Computed values

PBEsol on r2SCAN+rVV10 geometries run on perovskite CaTiO3, (111) film at +2% biaxial strain, space group Pc, pseudocubic axes a ≤ b ≤ c (remark: this method missed its lab check) finished: electronic dielectric constant along a = 6.16, ε∞ along b = 6.16, clamped-ion dielectric constant in the c direction = 6.00
PBEsol run on rutile TiO2 supercell (8 formula units) with 1 Al substituting for Ti and 1 F for O, lowest arrangement found, (110) film clamped to the lattice of IrO2, space group Cm, the ideal rutile cell's axes a ≤ b (remark: the same calculation in PBEsol on the r2SCAN+rVV10 structure missed its lab check) finished: electronic dielectric constant along a = 6.42, ε∞ along b = 6.42, clamped-ion dielectric constant in the c direction = 6.63